| crystal | space group | system | method | remark | result |
|---|---|---|---|---|---|
| IrSe2 | P-3m1 | -1.2% biaxial strain in the (0001) plane | SCAN | - | density of states at the Fermi level 0.592 states/eV per atom; mean Fermi velocity 4.769 10⁵ m/s |
| BaSrNb2O6 | P4/mmm | -2.25% biaxial strain in the (001) plane, other dimensions held | PBE | - | density of states at the Fermi level 0.247 states/eV per atom |
| Cu2CdSnSe4 | P-3m1 | at 5 GPa | PBE+D3(BJ) | doubtful | density of states at the Fermi level 0.561 states/eV per atom |
| CaGa5 | F-43m | at 2 GPa | WC | - | density of states at the Fermi level 0.588 states/eV per atom |
| AgInTe2 | P3m1 | - | r2SCAN | - | density of states at the Fermi level 0.118 states/eV per atom |
| Ni2GeSi | P21/m | - | RPBE | - | density of states at the Fermi level 0.268 states/eV per atom |
| Sr2TiNbSe6 | P-3m1 | - | r2SCAN | - | density of states at the Fermi level 0.129 states/eV per atom |
| La2TiGaO6 | P4/mmm | at 10 GPa | PBEsol | doubtful | density of states at the Fermi level 0.353 states/eV per atom; spin polarisation near the Fermi level 48.46 % |
| FeNbSe4 | Cm | -1% biaxial strain in the (100) plane | PBE+D3(BJ) | - | density of states at the Fermi level 0.330 states/eV per atom; energy relative to the unstrained cell 2.125 meV/atom; mean in-plane stress, positive in tension -1.742 GPa |
| WVS2Te2 | P3m1 | - | PBE | - | density of states at the Fermi level 0.261 states/eV per atom; spin polarisation near the Fermi level -50.82 %; largest spin moment on one atom 0.899 μB |
| Ta6BSi2 | P-62m | - | PW91 | - | density of states at the Fermi level 0.979 states/eV per atom |
| TiCo | P4/nmm | - | LDA | - | density of states at the Fermi level 1.587 states/eV per atom; mean Fermi velocity 1.594 10⁵ m/s; spin polarisation near the Fermi level -7.69 %; largest spin moment on one atom 0.726 μB |
| Cu5CoSn2 | Pmm2 | at 2.5 GPa | r2SCAN | - | density of states at the Fermi level 0.466 states/eV per atom |
| ZrHfH4 | C2/m | - | PBE | - | density of states at the Fermi level 0.185 states/eV per atom |
| InAlC | F-43m | - | PBEsol | - | density of states at the Fermi level 0.282 states/eV per atom |
| TaGeSi | I4mm | - | PBEsol | - | density of states at the Fermi level 0.276 states/eV per atom; mean Fermi velocity 7.890 10⁵ m/s |
| W2AlN | P63/mmc | - | PBEsol | - | density of states at the Fermi level 0.486 states/eV per atom |
| Zn2HgSn | Cm | - | PBEsol | - | density of states at the Fermi level 0.328 states/eV per atom |
| TaCrC2 | R-3m | on the lattice of TaWC2 | PBEsol | - | density of states at the Fermi level 0.478 states/eV per atom; mean Fermi velocity 4.414 10⁵ m/s; spin polarisation near the Fermi level 29.43 %; largest spin moment on one atom 1.764 μB |
| tetragonal MoO2 | - | - | PBEsol | - | density of states at the Fermi level 0.551 states/eV per atom; spin polarisation near the Fermi level 28.84 % |
| gamma'-MoC | P63/mmc | on the lattice of MoN | LDA (VWN) | doubtful | density of states at the Fermi level 0.334 states/eV per atom |
| PtRu2GaAl2 | Cmmm | at 10 GPa | r2SCAN | - | density of states at the Fermi level 0.193 states/eV per atom |
| Ta2Te3Se | P3m1 | - | LDA | - | density of states at the Fermi level 0.840 states/eV per atom |
| TiGe2 | Immm | on the lattice of TiSi2 | r2SCAN+D3(BJ) | - | density of states at the Fermi level 0.407 states/eV per atom; mean Fermi velocity 7.120 10⁵ m/s |